DFT results

O vacancy decorated with 2 H atoms close to the a-Al2O3/bixbyite-In2O3(001) interface, 0.1 Å into the a-Al2O3 from interface 1 by r²SCAN (remark: one site in one model; a nearby site is lower; a lower state of another sort isn't counted; a lower structure may be missing; the passivant doesn't stay bonded at the defect; the defect moves or rebonds away from this site; includes a wider rearrangement of the stack; an unsure charge correction; not checked against measurements) -> binding energy (positive if bound) relative to 2 separate atoms of interstitial H 4.9 Å into the amorphous Al2O3 (Fermi level at the VBM of bixbyite In2O3) 1.02 eV, binding energy (positive if bound) relative to 2 separate atoms of interstitial H 4.9 Å into the amorphous Al2O3 (Fermi level at the CBM of bixbyite In2O3) 1.02 eV